Simulation summary

At the HSE06, as a correction to r²SCAN+rVV10 level, Cu₃TaTeSe₂S (110) [No. 8] shows an ionization potential from the HSE06 hybrid functional of 4.83 eV and an electron affinity (EA) from the HSE06 hybrid functional of 2.71 eV.
At the r²SCAN level, La₄Rh₃Au [No. 25] shows a formation energy of -0.8 eV per atom.
According to r²SCAN, HfTeO5 [Cc] has a stabilisation energy of the self-trapped hole relative to the delocalised hole of 0.80 eV and a self-trapped hole (STH) level above Ev of 1.89 eV.
At the HSE06 level, ordered Mg₀.₀₆₂₅Cd₀.₉₃₇₅O [No. 229] shows a theoretical bandgap of 1.0 eV.
At the HSE06 level, cadmium silicon diphosphide chalcopyrite shows a theoretical minimum vertical gap between the valence and conduction bands of 2.01 eV and a theoretical band gap including spin-orbit coupling of 2.00 eV. When CdSiP2 (I-42d) is measured, the smallest direct gap is 2.71 eV (300 K, reflectance spectra) and the band gap is 2.1 eV (chalcopyrite, 77 K, pseudodirect).
At the r²SCAN level, Al₂C [No. 194] shows a D_calc of 2.79 g/cm^3, a decomposition energy (negative if stable) of 99 meV/atom and an atomisation energy per atom of 5.01 eV per atom.
At the derived from HSE06, and from the study of doping limits (r²SCAN, against HSE06's band edges) level, double perovskite Sr₂CdWO₆ [No. 14] shows an energy difference between the n-type and p-type doping limits of 2.13 eV.
At the r²SCAN level, ScAu₂ (211) [No. 139] shows a surface energy γ of 1.5 J m-2.